Computed values

Task: estimate the EV93 result for trigonal LiTlTiF6 (P312) (under biaxial strain of +3% in the (0001) plane).
Answer: calculated minimum vertical band gap 3.758 eV

Q: What does evGW0@r2SCAN give for hexagonal ordered Si0.5Ge0.5 (P-6m2) (under biaxial strain of -1.5% in the (10-10) plane)?
A: The calculated minimum vertical band gap is 1.326 eV.